DFT results

Calculations on L21 Co<sub>2</sub>CrGa (j: 0.2, double counting: fixed, bands: r2scan, kelvin: 600) with r2SCAN+DMFT at 600 K with J = 0.2 eV and a fixed double counting, paramagnetic, with an assumed rate for phonons (remark: with mostly assumed scattering) yield a paramagnetic ρ<sub>DMFT</sub>(600 K) of 68 μΩ-cm and a DMFT thermopower in the paramagnetic state at 600 K of -27 μV K⁻¹.
With r2SCAN+DMFT at 600 K with J = 0.35 eV and a fixed double counting, paramagnetic, with an assumed rate for phonons, we obtain for Fe3Al (Fm-3m) (j: 0.35, double counting: fixed, bands: r2scan, kelvin: 600) a paramagnetic ρ<sub>DMFT</sub>(600 K) of 163 μΩ-cm.